First-principles data

Al₃CuNi₂Sc₃ (space group P6̄2m, no. 189) | r²SCAN | shear modulus: 38 GPa | Young's modulus: 102 GPa
Zr2S3 (space group P63/mmc) | r2SCAN+rVV10 | energy of formation: -1.8 eV/atom